Calculations on Co2MnSe6 (C2/m) with DFT-HSE06 yield a theoretical band gap of 0.0 eV.